DFT results

Formula  Symmetry  Case  Method  Remark  Result
AgInAsCl  P3m1  (0001)-plane biaxial strain: +2%  PBEsol  -  strain energy per atom 5.355 meV/atom; average in-plane normal stress (+ tensile, − compressive) 1.536 GPa
Ge5STe4  Cm  +2.4% biaxial strain in the (001) plane, other dimensions held  PBEsol  -  strain energy per atom 7.787 meV/atom; average in-plane normal stress (+ tensile, − compressive) 2.143 GPa
kesterite Cu2ZnSnSe4  -  -1.5% [001] uniaxial strain  PET-OMAD-S (machine-learned potential)  -  strain energy per atom 0.598 meV/atom; σ (uniaxial, tension positive) -0.553 GPa
TaS2  -  nanosheet, under an in-plane biaxial strain of +4%  MACE-MPA-0 (machine-learned potential)  -  strain energy per atom 35.05 meV/atom; average in-plane stress (tensile positive) 3.796 N/m
spinel ZnRh2O4  -  (001)-plane biaxial strain: -2%  PBE  -  strain energy per atom 6.956 meV/atom; average in-plane normal stress (+ tensile, − compressive) -4.730 GPa
cubic SrTiO3  -  (001)-plane biaxial strain: +2%, cell clamped out of plane  r2SCAN  -  strain energy per atom 12.26 meV/atom; average in-plane normal stress (+ tensile, − compressive) 8.204 GPa
In3Al2As2Sb3  Imm2  +3% shear strain between [010] and [100]  PBE  -  strain energy per atom 1.497 meV/atom; shearing stress 0.518 GPa
HgZn7Te8  Pm  +3% biaxial strain in the (010) plane, other dimensions held  PET-OMat-S+D3(BJ) (machine-learned potential)  -  strain energy per atom 16.48 meV/atom; average in-plane normal stress (+ tensile, − compressive) 2.862 GPa
Tl2BiSbSe4  C2/m  (010)-plane biaxial strain: -1%  PBEsol  -  strain energy per atom 1.519 meV/atom; average in-plane normal stress (+ tensile, − compressive) -0.854 GPa
BaSrHf2O6  Pmm2  (100)-plane biaxial strain: +2%  PBE  -  strain energy per atom 11.40 meV/atom
cubic CdS  F-43m  (111)-plane biaxial strain: -1.5%  Stillinger-Weber (force field)  -  strain energy per atom 4.962 meV/atom; average in-plane normal stress (+ tensile, − compressive) -2.180 GPa
beta-quartz SiO2  -  -1% [11-20] uniaxial strain  PET-OMAD-S (machine-learned potential)  -  strain energy per atom 0.522 meV/atom; σ (uniaxial, tension positive) -1.188 GPa
BaSrTi2O6  P4/mmm  +1.2% biaxial strain in the (110) plane  PBEsol  -  strain energy per atom 3.541 meV/atom; average in-plane normal stress (+ tensile, − compressive) 4.027 GPa
HfSnS2Se2  -  nanosheet, +3% in-plane uniaxial strain perpendicular to the shortest lattice vector, other dimensions fixed  PBE  -  strain energy per atom 4.960 meV/atom; in-plane uniaxial stress (+ tensile, − compressive) 1.139 N/m
B2NP  P3m1  uniaxially strained by +1% along [1-100], zero transverse strain  LDA  -  strain energy per atom 1.272 meV/atom; σ (uniaxial, tension positive) 4.656 GPa
MgZnO2  Ima2  uniaxially strained by +2.25% along [010], zero transverse strain  rigid-ion Morse (force field)  -  strain energy per atom 3.697 meV/atom; σ (uniaxial, tension positive) 4.370 GPa
TaNbV  Imma  (001)-plane biaxial strain: -2.25%  PET-OMat-S (machine-learned potential)  -  strain energy per atom 10.82 meV/atom; average in-plane normal stress (+ tensile, − compressive) -4.703 GPa
TaMoSe2Te2  P3m1  (0001)-plane biaxial strain: +2.4%, cell clamped out of plane  rev-vdW-DF2  doubtful  strain energy per atom 13.71 meV/atom
MoWS4  -  nanosheet, under an in-plane biaxial strain of +6%  PBE  -  strain energy per atom 102.5 meV/atom; average in-plane stress (tensile positive) 8.280 N/m
HgZn7SeTe7  Pm  -1% uniaxial strain along [001]  Stillinger-Weber (force field)  -  strain energy per atom 0.590 meV/atom; σ (uniaxial, tension positive) -0.660 GPa
Hf2ZrTaO8  Amm2  -4.5% uniaxial strain along [010]  PET-OMat-S (machine-learned potential)  -  strain energy per atom 16.21 meV/atom; σ (uniaxial, tension positive) -10.41 GPa
FeCoPtNi  Pmmm  +2% biaxial strain in the (001) plane, other dimensions held  PET-OMat-S (machine-learned potential)  -  strain energy per atom 12.47 meV/atom; average in-plane normal stress (+ tensile, − compressive) 7.675 GPa
La2WO6  I-42m  (001)-plane biaxial strain: +2%, cell clamped out of plane  PBE  -  strain energy per atom 8.618 meV/atom; average in-plane normal stress (+ tensile, − compressive) 3.866 GPa
GeSi15  Amm2  (010)-plane biaxial strain: -2.4%  Tersoff (force field)  -  strain energy per atom 14.60 meV/atom; average in-plane normal stress (+ tensile, − compressive) -5.010 GPa
YSc4InN6  Cm  -1.5% [010] uniaxial strain  PET-OMAD-S+D3(BJ) (machine-learned potential)  -  strain energy per atom 2.888 meV/atom; σ (uniaxial, tension positive) -5.455 GPa
Cd2Zn3S3Te2  R3m  (11-20)-plane biaxial strain: +1%, cell clamped out of plane  CHGNet 0.3.0+D3(BJ) (machine-learned potential)  -  strain energy per atom 1.646 meV/atom; average in-plane normal stress (+ tensile, − compressive) 1.023 GPa
Li3Ag  Fm-3m  (001)-plane biaxial strain: +2.4%, cell clamped out of plane  MACE-MPA-0 (machine-learned potential)  -  strain energy per atom 2.543 meV/atom; average in-plane normal stress (+ tensile, − compressive) 0.960 GPa
WMoS2Te2  P-6m2  under +1.5% shear between [11-20] and [0001]  PBE+D3(BJ)  -  strain energy per atom 0.368 meV/atom; shearing stress 0.384 GPa
PtPd2NiSi4  Pm  +1.12% shear strain between [001] and [010]  SevenNet-0 (machine-learned potential)  -  strain energy per atom 0.236 meV/atom; shearing stress 0.465 GPa
GaAl3O6  R3  under +4.5% shear between [1-100] and [11-20]  PET-OMat-S+D3(BJ) (machine-learned potential)  -  strain energy per atom 8.201 meV/atom; shearing stress 6.498 GPa
La2BiSb3  Aem2  (001)-plane biaxial strain: -2%  PET-MAD-S 1.6 (machine-learned potential)  -  strain energy per atom 7.705 meV/atom; average in-plane normal stress (+ tensile, − compressive) -2.040 GPa
SiGe  Pmma  (001)-plane biaxial strain: +1%  PBE  -  strain energy per atom 1.805 meV/atom; average in-plane normal stress (+ tensile, − compressive) 1.386 GPa